RPBE//rev-vdW-DF2 gives the reaction SiH2I2* → SiHI2* + H* on Si-terminated NiSi2(111) precovered with 8.7 Cl per nm² (1.15 nm² cell) (remark: the surface itself rearranges; the layer rearranges into a higher form than its reference, and a lower one may exist) a transition-state energy referenced to the vapor-phase reactant of 3.48 eV and a change in transition-state energy from the clean surface, with both energies relative to the gas of 2.47 eV.

TASK gives B on Si's site near the interface of SiO2 on the polar faces of 4H-SiC (3.7 Å into the 4H-SiC from interface 1, the Si face, (0001), of 4H-SiC against SiO2) (remark: one site in one model; the same calculation in HSE06 missed its lab check) a thermodynamic transition level ε(0/-1) relative to the 4H-SiC valence band maximum of 0.13 eV.

optB88-vdW//rev-vdW-DF2 gives SiH4 adsorbed on the CO-precovered Si-terminated Mo3Si(110) surface (3.0 CO/nm²) (lateral cell area: 1.35 nm²) (remark: the same calculation in rev-vdW-DF2 missed its lab check on clean surfaces) a surface binding energy of the adsorbate, E_b (negative if bound) of -1.25 eV and a change in adsorption energy relative to the clean surface (positive = weaker binding) of 0.01 eV.

LAK on r2SCAN geometries predicts that an O atom (bonded to 1 In and 2 Ga at 1.82 to 2.28 Å) in a-InGaZnO (In:Ga:Zn = 1:2:1) (melt-quench model no. 6, without defects) (remark: such values missed their lab check; a learned potential made the glass) has a ¹⁷O quadrupole coupling C_Q (eQV_zz/h) of 4.03 MHz.

B3LYP-D4/C-PCM predicts that the fourth transition state in the aqueous cleavage of the Si-N bond of Si(NH2)2-NH in the ring Si(NH2)2NH(SiH2NH)3 (a cluster model of silicon nitride) by acid hydrolysis with H3O⁺ (3 further explicit waters, etchant at 1 mol/L, associative path; at this point: Si-N breaks) has a length of the Si–N bond to the leaving group of 2.477 Å and an absolute value of the imaginary frequency of 130 1/cm.

RPBE//rev-vdW-DF2 gives H elimination from adsorbed Ti(CH3)Cl3 to adsorbed Ti(CH2)Cl3 on Al-terminated Al3Ti(110) already carrying 17.1 H/nm² (lateral cell area: 1.4 nm²) (remark: the search may have missed a lower arrangement of the layer; a lower path may have been missed) an intrinsic activation energy of the surface step, from the adsorbed reactant of 1.54 eV.

LDA gives the antipolar Pbca phase of Hf0.75Zr0.25O2 with Ga substituted on 6.25% of the cation sites and 1.56% of the O sites vacant for charge compensation (stress-free, Hf23Zr7Ga2O63 SQS supercell, one configuration) (remark: not checked against measurements) a shortest pseudocubic lattice parameter of 4.950 Å, an intermediate axis length of the pseudocubic unit cell of 5.007 Å and a longest cell edge in the pseudocubic setting of 5.165 Å.

HSE06 ΔSCF on HSE06+D3(BJ) geometries predicts that an O atom (bonded to 3 Hf at 1.97 to 2.07 Å; 2.5 Å from the defect's centre; 6.5 Å into the amorphous HfO2 from the other interface) at an O vacancy (charge 0; 5.1 Å into the amorphous HfO2 from the interface) in a stack of amorphous HfO2/monolayer MoS2 stack (remark: atoms' shifts narrowly missed their lab check; one small model of the interface) has a ΔE_B(O 1s) referenced to the average line position inside the a-HfO2 layer without the defect of 0.15 eV.

a mean-field microkinetic model on r2SCAN+rVV10//rev-vdW-DF2 (worse than guessing on published processes) predicts that thermal ALD of RuAl on Al-terminated RuAl(100) from Ru(acac)2(CO)2, then Al(CH3)3, then H2 (doses: 10 Pa for 2 s then 100 Pa for 10 s then 100 Pa for 10 s, with 5 s purges, acac: acetylacetonate) (remark: this model missed its lab check; the precursor already loosens a ligand as it lands; the model has no sink for the precursor's carbon, so any that stays limits growth; saturation is unsure, as dense layers rebuild the surface; the cycles deposit an excess of the co-reactant's metal, with solid Al2O3 favoured; the co-reactant alone keeps depositing its own metal) has a net growth per cycle of aluminum at a deposition temperature of 400 °C of 34 atoms/nm² and a net growth per cycle of ruthenium at a deposition temperature of 400 °C of 0.0068 atoms/nm².

HSE06 on r2SCAN geometries predicts that an added Ni atom in a-MgAl2O4 (+1 charge state, average over supercells) (remark: not checked against measurements; a learned potential made the glass) has a ΔE‡ for 10 Å migration from the lowest-energy site of 1.67 eV.

HSE06 predicts that V_O–S complex near the a-SiO2/a-InGaZnO4 interface (within non-crystalline InGaZnO4, 3.3 Å from interface no. 1) (remark: one site in one model; a metastable level; this method missed its lab check) has a defect level (+1/0) above E_V of a-InGaZnO4 of 1.17 eV.

PBEsol predicts that Si diffusion in bulk Ir (remark: the same calculation in r2SCAN missed its lab check) has a ΔE_sub of Si relative to the most stable Si state there of 0.00 eV and a relative energy of the substitutional Si–vacancy pair on Ir sites, referenced to the most stable Si state there of 1.73 eV.

r2SCAN molecular dynamics predicts that one impact of a neutral 5 eV Cl atom on clean m-HfO2(-111) (perpendicular impact on a slab at 0 K, lateral offsets of 0.80 Å from O lying 1.2 Å below the uppermost host atom and 1.59 Å from Hf lying 1.2 Å below it, depth negative above that atom) (remark: one trajectory, not a mean) has a depth coordinate of the projectile at time 1.3 fs of -2.93 Å, a depth coordinate of the projectile at time 13.1 fs of -2.30 Å, a depth coordinate of the projectile at time 24.7 fs of -1.67 Å, a depth coordinate of the projectile at time 36.2 fs of -1.04 Å, a depth coordinate of the projectile at time 52.1 fs of -0.35 Å and a depth coordinate of the projectile at time 59.9 fs of -0.18 Å.

optB86b-vdW on r2SCAN geometries predicts that Be migration by the vacancy mechanism in TiC (Fm-3m) (on Ti's site, paired with a vacancy of Ti) (remark: the same calculation in r2SCAN missed its lab check; a lower path may be missing; may be too low, as another hop didn't converge) has a Q at fixed vacancy concentration of 3.32 eV.

r2SCAN predicts that an O atom (neighbours Ga at 1.88 Å (which has 4 O), In at 2.10 Å (6 O), In at 2.25 Å (5 O), Zn at 2.44 Å (5 O); 3.33 Å from the defect) at an O vacancy (charge +2; the missing O was bonded to 3 In and 1 Ga; nearest metals Ga at 2.0 Å, In at 2.3 Å, In at 2.4 Å, In at 2.9 Å and In at 3.5 Å) in amorphous In-Ga-Zn oxide (In:Ga:Zn = 10:1:1) (remark: such values missed their lab check; a learned potential made the glass; includes a lasting rearrangement of the glass) has a ¹⁷O quadrupole coupling C_Q (eQV_zz/h) of 4.27 MHz and a η (EFG) of 0.39.

harmonic transition-state theory on rev-vdW-DF2 predicts that the Al(C2H5)2 + NiCl2 → Al(C2H5)2Cl + NiCl reaction with all species adsorbed on Al-terminated NiAl(100) (remark: this method missed its lab check on barriers) has a log10 k_fwd (s⁻¹ per site, unit coverages) at 200 °C of 6.2, a log10 k_fwd (s⁻¹ per site, unit coverages) at 300 °C of 7.3, a log10 k_fwd (s⁻¹ per site, unit coverages) at 400 °C of 8.0 and a base-10 logarithm of the per-site reverse rate constant in s⁻¹ at 300 °C and unit coverages of 8.4.

r2SCAN+rVV10 predicts that single Hf atom on free-standing ML 1H-WSe2 with an in-plane Se divacancy, both vacancies in the top face at adjacent sites (adsorbed from above) (remark: this method missed its lab check) has a z − z_mid, with z_mid the mid-plane of the sheet of 1.94 Å.

r2SCAN+rVV10 predicts that one Ar atom in As2Se3 in the amorphous state (at rest in the lowest-energy site of one cell, centered 2.69 Å from the nearest atom of the pristine glass, shortest contact Ar–Se 3.35 Å) (remark: a learned potential made the glass) has a harmonic wavenumber ν̃ of the highest-frequency guest mode in a rigid glass matrix of 120 1/cm, a 2nd highest harmonic frequency of the guest (host atoms fixed) of 80 1/cm and a guest harm. vib. freq. (3rd highest, glass fixed) of 70 1/cm.

r2SCAN+rVV10 gives the reaction La-O + HF → La-F + H-O of one molecule with one La-O bond in La2Hf2O7 in the amorphous state (mean of representative bonds, n = 3) (remark: this method missed its lab check on reaction energies; a learned potential made the glass; the search is unsure in glasses with a metal; at some sites the attacked bond doesn't fully break) a net reaction energy E_rxn (reference: molecule in vacuum and empty glass matrix, negative values favorable) of -0.88 eV.

HSE06 (partly with r2SCAN force constants) + T-matrix and Boltzmann transport gives the Ti interstitial in zinc-blende BP (F-43m) (1 × 10^20 defects per cm^3, each with charge +1 and 3 unpaired electrons, no phonon scattering by free carriers) (remark: the same calculation in r2SCAN missed its lab check on dopants that give free carriers; leaves out scattering by the defect's spin or reorientation) a relative decrease in lattice thermal conductivity κ_L at 300 K of 63 % and an extra thermal resistivity at T = 300 K of 3.2 m K/kW.

HSE06 ΔSCF on r2SCAN geometries gives Be on C's site next to Mg on C's site in C (Fd-3m) (charge -2, atom: C with 3 C at 1.51 to 1.55 Å, 1 Be at 1.61 Å and 1 Mg at 2.25 Å, 1.6 Å from the defect) (remark: such values missed their lab check; one k-point can split like atoms by about 0.3 eV) a C 1s core-level shift relative to the perfect crystal of -3.11 eV.

optB88-vdW//rev-vdW-DF2 gives the reaction Co(CO)4* → Co(CO)3* + CO* on Si-terminated CoSi2(111) whose surface already holds 5.4 CH3 per nm² (lateral cell area: 1.12 nm²) (remark: the same calculation in rev-vdW-DF2 missed its lab check on clean surfaces' barriers; the surface itself rearranges; any barrier to entering the layer is left out; only an estimate, as no saddle converged) a transition-state energy referenced to the vapor-phase reactant of -1.66 eV.

r2SCAN+rVV10 predicts that the etch step (*C)3Si• + XeF2(g) → (*C)3SiF + XeF(g) (the dangling bond taking F from XeF2) on 4H-SiC(0001), with one H on each top Si atom (0.98 nm² cell) (remark: on the hexagonally stacked one of this polytype's two terraces) has a ZPE(separated products) − ZPE(separated reactants) of 0.01 eV.

r2SCAN+rVV10 with HSE06 band edges gives a Cu-on-Mg substitution in cubic Mg3CdTe4 (P-43m) (ordered alloy, at the chemical-potential limit that minimizes the defect formation energy, μ_Cu = -0.07 eV and μ_Mg = -1.96 eV referenced to the elements) (remark: the defect may not keep this charge in a larger cell; not checked against measurements) a charge-state +2 formation energy (E_F at the VB maximum) of 1.22 eV.